Calculated properties

According to DFT-HSE06, the thulium rhenium oxide Tm₆ReO₁₂ (R-3) has a high-frequency dielectric constant of 4.17, a real part of the refractive index of 2.04, a birefringence δ of 0.059, an optical reflectivity at photon energies below E_g of 0.117 and an optical polarizability of 29.8 Å³ per formula unit. According to r2SCAN and r2SCAN+rVV10, Bi₂WO₄(TeO₃)₂ (C2/c) has a high-frequency dielectric constant of 5.33, a vibrational part of the static dielectric constant of 18.6, a real part of the refractive index of 2.31, a birefringence δ of 0.099, an optical reflectivity at photon energies below E_g of 0.157 and an optical polarizability of 30.0 Å³ per formula unit. At the r2SCAN and r2SCAN+rVV10 level, Ba₄OS₃ (Pmm2) (remark: has imaginary modes) shows a high-frequency dielectric constant of 4.32, a real part of the refractive index of 2.08, a birefringence δ of 0.007, an optical reflectivity at photon energies below E_g of 0.123, an optical polarizability of 30.3 Å³ per formula unit and a highest longitudinal-optic (LO) polar mode frequency of 327 cm⁻¹. According to DFT-r2SCAN, β-Li₃AsO₄ has a high-frequency dielectric constant of 2.66, a vibrational part of the static dielectric constant of 2.86, a real part of the refractive index of 1.63, a birefringence δ of 0.021, an optical reflectivity at photon energies below E_g of 0.058 and an optical polarizability of 7.06 Å³ per formula unit.